DFT results

* clean (100)-oriented MgO surface, surface Mg atom (bonded to 5 O, and to N of the adsorbate; 0.2 Å above the adsorbate-free surface's top heavy atom; one of 3 alike) beside intact adsorbed ZrCp(NMe2)3, 0.71 nm⁻² coverage: PBEsol ΔSCF on r2SCAN+rVV10 geometries (remark: its lab check passed, but had no case like this; its calibration, in a metal, may not carry over; a bond of the surface opens) core-level Mg 2p3/2 binding energy (from the vacuum level of the adsorbate-free surface, calibrated to one measured line) 53.45 eV